DFT results

Compound; Space group; Theory; Remark; Density of electronic states g(E) within roughly 0.4 eV on either side of the Fermi level [states/eV per atom]
FeCoNi; Imm2; LDA; doubtful; 1.407